First-principles data

Crystal  Symmetry  Case  Method  Result
V  Im-3m  -1.5% uniaxial strain along [111]  BLYP  resistivity times mean free path, ρλ (along c) 3.525 10⁻¹⁶ Ω m²; energy relative to the unstrained cell 0.173 meV/atom; uniaxial stress, positive in tension -0.309 GPa
TiRu2  P-6m2  on the lattice of MoRu2  DFT-r2SCAN  resistivity times mean free path, ρλ (along c) 11.47 10⁻¹⁶ Ω m²